{"compound": "monoclinic Pd7In3(1 1 0)", "space_group": "C2/m, no. 12", "system": "d_slab = 7.8 Å", "method": "MGGAC", "work function [eV]": 4.51}